{"compound": "a single Mg adatom at a close-packed step of Rh(100)", "method": "transition-state theory on PBEsol", "remark": "the same calculation in r2SCAN+rVV10 missed its lab check on barriers", "per-path rate constant for adatom hopping on the terrace at 25 °C [s⁻¹]": 5300, "per-path rate constant for adatom hopping on the terrace at 100 °C [s⁻¹]": 330000, "per-path rate constant for adatom hopping on the terrace at 250 °C [s⁻¹]": 3.8e+07, "per-path rate constant for adatom hopping on the terrace at 400 °C [s⁻¹]": 5.1e+08}
{"compound": "breaking of the Ge-O bond in a cluster model of GeO2, Ge(OGeH3)(OH)2-OGeH3, on reaction with HF2⁻ in the aqueous phase", "system": "associative attack at 1 molar etchant, with 3 more water molecules included explicitly", "method": "ωB97M-V/SMD//B3LYP-D4", "remark": "this method missed its lab check", "electronic energy change on forming the reactant complex from the isolated reactants [kJ/mol]": -48.6, "electronic energy change from the separated reactants to the first transition state (forming the Ge-F bond) [kJ/mol]": -41.7, "E_el(INT1, adduct) − E_el(separated reactants) [kJ/mol]": -62.2, "TS2 electronic energy (H transfer, vs. free reactants) [kJ/mol]": -48.7, "electronic energy change on forming the second intermediate (an adduct) from the isolated reactants [kJ/mol]": -67.9, "electronic energy of TS3 (Ge-O bond cleavage) relative to the separated reactants [kJ/mol]": -46.6}
{"compound": "additional O atom in a-Ta4N5", "system": "without quantum tunnelling, averaged across cells", "method": "r2SCAN + harmonic transition-state theory", "remark": "not checked against measurements; a most stable site has a host atom moved to another place, and a lower one may have been missed; a lower path may have been missed; for H in metallic glasses such barriers are mostly above the measured ones; a learned potential made the glass; may be off by several orders of magnitude", "log10 of the diffusion coefficient in m²/s at 25 °C": -65.9, "log10 of the diffusion coefficient in m²/s at 100 °C": -54.0, "log10 of the diffusion coefficient in m²/s at 400 °C": -33.0}
{"compound": "glassy Zr2Al2O7", "system": "reaction Zr-O + NH3 → Zr-NH2 + H-O of one molecule with one Zr-O bond, for one 2.02 Å Zr–O linkage taken as typical, its attacked Zr having 7 bonds to O and its outgoing O having 1 to Al and 2 to Zr, at 106° and 121° to the linkage", "method": "r2SCAN on r2SCAN+rVV10 geometries", "remark": "the same calculation in r2SCAN+rVV10 missed its lab check on reaction energies; a learned potential made the glass; other bonds change too; the search is unsure in glasses with a metal; the attacked bond doesn't fully break; includes a lasting rearrangement of the glass", "overall reaction energy from the free gas molecule and guest-free glass to the product (negative if downhill) [eV]": 2.39}
{"compound": "Zn substituting for S in free-standing monolayer 2H-MoS2", "method": "rev-vdW-DF2", "remark": "not checked against measurements", "charge-neutral formation energy using hcp zinc and alpha-sulfur as chemical-potential references [eV]": 3.43}
{"compound": "MoC", "space_group": "P-6m2, No. 187", "system": "Y diffusion via vacancies, substituting for Mo, as a complex with a vacant Mo site", "method": "r²SCAN", "remark": "not checked against measurements; activation energies built on it missed their lab check", "migration energy in the (001) plane [eV]": 3.44, "upper bound on the 3D migration barrier [eV]": 3.66, "energy of the highest solute–vacancy exchange transition state above the lowest-energy solute–vacancy pair [eV]": 1.10}
{"compound": "isolated Au adatom at a close-packed step edge of Ta(110)", "method": "r2SCAN+rVV10", "remark": "the program warned about an electronic state; the slab's magnetism may be an artefact", "adatom energy at the step bottom relative to the terrace [eV]": -0.322}
{"compound": "thin-film GaN(0001) capacitor (wurtzite phase, NiO2-terminated LaNiO3(001) electrodes, short-circuited)", "system": "8 cation planes thick, cubic perovskite LaNiO3 strained to fit the film, single domain, at the interface that the polarization points toward", "method": "r2SCAN+rVV10", "remark": "not checked against measurements; an electrode reconstructed; an interface reacted", "2D density of Ga(film)···O(electrode) close contacts [per nm²]": 11.4, "shortest distance from a film gallium atom to an electrode oxygen atom [Å]": 1.89, "interatomic distance averaged over Ga(film)···O(electrode) contacts [Å]": 1.94, "2D density of Ga(film)···Ni(electrode) close contacts [per nm²]": 13.7, "shortest distance from a film gallium atom to an electrode nickel atom [Å]": 2.43, "interatomic distance averaged over Ga(film)···Ni(electrode) contacts [Å]": 2.65}
{"compound": "the reaction Pt(CH3)3Cp(g) → Pt(s) + 4 C2H2(g) + 3 H2(g)", "method": "ωB97M(2) with measured sublimation enthalpies", "remark": "the same calculation in ωB97M-V missed its lab check", "ΔH_rxn(298 K) [eV]": 7.57}
{"compound": "diamond-cubic Ge", "space_group": "Fd-3m", "system": "Pt on Ge's site, at the measured lattice, charge -1, spin 1/2, about Cs symmetry, nucleus: Pt with 4 Ge at 2.37 to 2.39 Å, part of the defect and with the most spin", "method": "DD-PBE0 on HSE06 geometries", "remark": "sensitive to the k-mesh", "spin density integrated over the atom's Voronoi cell [electrons]": 0.214}
{"compound": "gas-phase dissociative ionization e⁻ + MgCp(NEt2) → MgCp + NEt2⁺ (rearranged) + 2 e⁻", "method": "PBE0-D3(BJ)//ωB97X-D3(BJ)", "remark": "not checked against measurements", "reaction threshold energy from thermochemistry at 0 K [eV]": 8.00}
{"compound": "dried amorphous SiO2, with strained, exposed Si and 1.4 free OH per nm²", "system": "surface Si atom (bonded to 4 O, and to C of the adsorbate; 1.4 Å below the adsorbate-free surface's top heavy atom) beside intact adsorbed MgCp2, coverage 0.69 per nm²", "method": "r2SCAN on r2SCAN+rVV10 geometries", "remark": "one small patch, and a learned potential made the glass; the surface is metastable, as it has a lower form; partly dissociated, with a bond stretched by over 18%; at best metastable, as a reacted form is lower", "ground-state QTAIM charge of Si [e]": 3.13, "Bader charge on Si in the core-hole state, including the charge of the hole [e]": 2.89}
{"compound": "AlN(0001) with three F for every four top Al atoms, after adsorption of 2.0 HF per nm²", "system": "removal of one surface atom as AlF3(g), 1.00 nm² surface cell", "method": "r2SCAN+rVV10", "remark": "not checked against measurements; a rebuilt layer, which a real surface needn't reach; an upper bound; the polar slab has an unscreened field", "energy of removal at the most favourable site found, using surface ligands where any are needed [eV]": 5.37}
{"compound": "amorphous Ga-Zn-O with Ga:Zn = 5:1", "system": "Ga atom (bonded to 4 O; 3.98 Å from the defect) at interstitial H (charge +1; as a hydroxyl; nearest metals Ga at 2.3 Å, Ga at 2.8 Å, Ga at 2.9 Å, Zn at 2.9 Å and Ga at 3.1 Å)", "method": "LAK on r2SCAN geometries", "remark": "such values missed their lab check; a learned potential made the glass", "nuclear quadrupole coupling constant C_Q of ⁷¹Ga [MHz]": 30.6}
{"compound": "bare monoclinic HfO2(-111)", "system": "C atom (bonded to 3 H and C; one of 2 alike) of intact adsorbed AlMe2(OiPr), coverage 0.76 per nm²", "method": "r2SCAN ΔSCF on r2SCAN+rVV10 geometries", "remark": "its lab check passed, but had no case like this", "E_B(C 1s) (adsorbate-free surface E_vac = 0, calibrated to one experimental line) [eV]": 289.92}
{"compound": "aqueous conversion of [Ba(C2O4)(H2O)8] (tricapped trigonal prismatic, singlet, ligand bound by 1 carboxyl O) to [Ba(C2O4)(H2O)7] (dodecahedral, singlet, ligand bound by 1 carboxyl O)", "system": "balanced by liquid water; ligand, in any protonation state: oxalate", "method": "PBE0-D3(BJ)/SMD//B3LYP-D4 with no outer waters", "remark": "not checked against measurements", "change in standard Gibbs free energy at 25 °C [kJ/mol]": -12.6}
{"compound": "Be+Ti co-substituted AlN in the zinc blende structure (cation site fractions: Be 16.7%, Ti 16.7%)", "system": "zero stress, one Al32Be8Ti8N48 special quasirandom structure (SQS)", "method": "r²SCAN", "remark": "not checked against measurements", "ΔE relative to wurtzite [meV per formula unit]": 43.1}
{"compound": "Ti", "space_group": "P63/mmc, No. 194", "system": "Hf diffusion via vacancies, substituting for Ti, as a complex with a vacant Ti site", "method": "r²SCAN", "remark": "this method missed its lab check on differences between solutes; a structure wasn't relaxed in its final electronic state", "intrinsic diffusion activation energy (equilibrium vacancies) [eV]": 2.74, "extrinsic diffusion activation energy (fixed vacancy concentration) [eV]": 0.40}
{"compound": "amorphous Ga-Zn-O with Ga:Zn = 2:1", "system": "Ga atom (bonded to 4 O; 3.76 Å from the defect) at interstitial H (charge +1; as a hydroxyl; nearest metals Ga at 2.3 Å, Ga at 2.4 Å, Ga at 2.6 Å, Zn at 2.6 Å and Zn at 3.0 Å)", "method": "HSE06 on r2SCAN geometries", "remark": "such values missed their lab check; a learned potential made the glass", "nuclear quadrupole coupling constant C_Q of ⁷¹Ga [MHz]": 18.1}
{"compound": "non-crystalline SiO2 on the (-201) plane of beta-phase Ga2O3", "system": "O atom (bonded to 1 H at 0.96 Å and 3 Ga at 1.98 to 2.14 Å; bonded to the added H; 1.3 Å into the β-Ga2O3 from the interface) at interstitial H (charge +1; 0.3 Å into the β-Ga2O3 from the interface) in a stack", "method": "HSE06 ΔSCF", "remark": "atoms' shifts narrowly missed their lab check; one small model of the interface; a lower structure may be missing", "ΔBE (O 1s, same atom, with defect minus without) [eV]": 3.19}
{"compound": "amorphous In-Ga-O with In:Ga = 1:5", "system": "O atom (bonded to 3 Ga; 3.41 Å from the defect) at an O vacancy (charge 0; the missing O was bonded to 3 Ga; nearest metals Ga at 1.4 Å, Ga at 1.7 Å, Ga at 2.8 Å, Ga at 3.1 Å and Ga at 3.3 Å)", "method": "r²SCAN", "remark": "such values missed their lab check; a learned potential made the glass; includes a lasting rearrangement of the glass", "¹⁷O QCC (C_Q) [MHz]": 3.37, "quadrupole asymmetry parameter η": 0.59}
{"compound": "near-interface Si dangling bond with two Si neighbours and one O neighbour in La:HfO2/SiO2/Si(001)", "system": "0.5 Å into the Si from interface 1, the upper (001) face of Si against SiO2, total charge 0, reaction: Si• + H2 → Si-H + H", "method": "RPBE", "remark": "one path at one site in one model; may include a change elsewhere in the stack; the same calculation in HSE06 missed its lab check", "reaction energy for infinitely separated reactants and products [eV]": 1.11}
{"compound": "fluorinated anatase TiO2(101), with 5.2 terminal F and 5.2 bridging F per nm²", "system": "etch step *TiF2 + *O + HF(g) + H2O(g) → *TiF2-F + *O-H + H2O(g), where F is shared with Ti (HF splitting its H-F bond over TiF2 and O, with H2O as the proton's relay), 1.16 nm² surface cell", "method": "RPBE//r2SCAN+rVV10", "remark": "not checked against measurements; a higher saddle may lie on the way; the saddle covers only a later part of the step", "intrinsic barrier from the adsorbed state [eV]": 1.17, "TS energy relative to separated reactants [eV]": 1.19, "maximum energy climb along the path through desorption, from any state to a later one [eV]": 1.29}
{"compound": "aqueous species Cr(NH2OH)(OH)(H2O)4²⁺", "system": "octahedral, quartet, ligand bound by 1 O on N, protonated at amine N; ligand, in any protonation state: hydroxylamine", "method": "B3LYP-D4/C-PCM with no outer waters", "bond length from Cr to the ligand's O on N [Å]": 1.936, "chromium–hydroxide bond length [Å]": 1.877, "minimum Cr–O(H2O) bond distance [Å]": 2.034, "greatest chromium–oxygen bond length to an aqua ligand [Å]": 2.073}
{"compound": "O interstitial near the interfaces of a Hf0.5Zr0.5O2/SiO2/Si(001) gate stack", "system": "1.5 Å into the amorphous SiO2 from interface 3, the second interface of SiO2 with Hf0.5Zr0.5O2, bonded to 1 O + 1 Si at charge 0, bonded to 2 Si at charge -2", "method": "r²SCAN", "remark": "one site in one model; shallow levels aren't counted", "charge state stable for all Fermi levels in the Si band gap [e]": -2}
{"compound": "CH3CHOH adsorbed on Mo(110) precovered with 2.9 (CH3)3CN per nm²", "system": "1.75 nm² cell", "method": "RPBE//rev-vdW-DF2", "remark": "the same calculation in rev-vdW-DF2 missed its lab check on clean surfaces", "reaction energy to form it from the gases CH4, H2O and H2 [eV]": 3.14}
{"compound": "α-Al2O3", "system": "Bi on Al's site, net spin 0 μB at charge +2 and 1 μB at charge +1", "method": "r²SCAN", "remark": "such barriers missed their lab check, and real ones can be far lower", "classical activation energy for hole capture at charge +1, from the CC diagram [eV]": 0.06, "Marcus barrier for hole capture in charge state +1 [eV]": 0.02}
{"compound": "the aqueous cleavage of the Si-O bond of Si(OSiH3)(CH3)2-OSiH3 (a cluster model of a low-k organosilicate) by OH⁻ with N(CH3)4⁺", "system": "3 further explicit waters, etchant at 1 mol/L, its parts already together, associative path", "method": "PBE0-D3(BJ)/SMD//B3LYP-D4", "remark": "this method missed its lab check; the change with temperature is unreliable", "log10 of the per-bond transition state theory rate in s⁻¹ at 80 °C with 1 M preformed etchant complex": 1.6}
{"compound": "SiC", "space_group": "P63mc", "system": "Ga on Si's site at the Si core of the Frank partial of vacancy type, 4H polytype, Burgers vector 1/4[0001], line along ⟨11-20⟩, fault plane (0001), lowest core structure found, one defect per 12.3 Å of line", "method": "HSE06 on r2SCAN geometries", "remark": "not checked against measurements", "thermodynamically stable defect charge state at the core, midgap Fermi level [e]": 0.00, "ground-state charge of the defect in bulk material away from the dislocation, E_F at the middle of the band gap [e]": -1, "(+1/0) transition level above the bulk valence band maximum for the defect at the dislocation core [eV]": 1.38, "(0/-1) transition level above the bulk valence band maximum for the defect at the dislocation core [eV]": 1.95, "(0/-1) transition level above the bulk valence band maximum for the defect in bulk material [eV]": 0.18}
{"compound": "gas-phase dissociative ionization e⁻ + YCl2(NEtMe) → YCl(NEtMe) + Cl⁺ + 2 e⁻", "method": "CCSD(T)//ωB97X-D3(BJ)", "remark": "not checked against measurements", "reaction threshold energy from thermochemistry at 0 K [eV]": 18.25}
{"compound": "dissociation of Al(C2H5)3* into Al(C2H5)2* and C2H5* on the Al-terminated Al3Ti(110) slab precovered by CH3CH(CH3)O at 2.9 per nm²", "system": "surface cell area 1.4 nm²", "method": "harmonic transition-state theory on rev-vdW-DF2", "remark": "this method missed its lab check on clean surfaces' barriers; an adsorbed state may be short-lived; the layer rearranges into a lower form than its reference; may be too fast, as any rise to the separated fragments isn't counted", "200 °C forward rate constant, log10(k/s⁻¹)": 7.5, "300 °C forward rate constant, log10(k/s⁻¹)": 8.0, "400 °C forward rate constant, log10(k/s⁻¹)": 8.4}
{"compound": "amorphous In-Zn-O with In:Zn = 1:3", "system": "54 Zn atoms, no defects, quench #7", "method": "r²SCAN", "remark": "not checked against measurements; a learned potential made the glass", "standard deviation of the initial-state Zn 1s core-level shift across atoms [eV]": 0.29, "minimum initial-state Zn 1s binding energy shift relative to the mean [eV]": -0.66, "largest positive deviation of the initial-state Zn 1s core-electron binding energy (CEBE) from its mean over the atoms [eV]": 0.91}